Computed values

Pb2SnZn2Se5 [I4mm]; r2SCAN; average volume per atom: 25.7 Å³/atom
CdSrCrSnO6 [F-43m]; MACE-MPA-0 (machine-learned potential); average volume per atom: 12.5 Å³/atom
Ti2AlC MAX phase [P6_3/mmc], +1% uniaxial deformation along [0001]; r2SCAN; average volume per atom: 14.0 Å³/atom
SrSbO3 [C2/m]; r2SCAN; average volume per atom: 14.3 Å³/atom
Sc3MnPd4 [P4/mmm]; r2SCAN; average volume per atom: 17.5 Å³/atom
Y4CoIrPd [P2/m]; HSE06; average volume per atom: 22.2 Å³/atom
Ta2Ir5RuGe4 [I4/mmm], +2.4% biaxial strain in the (001) plane; HSE06; average volume per atom: 14.8 Å³/atom
Ca4SSe3 [Cmmm]; TM; average volume per atom: 25.0 Å³/atom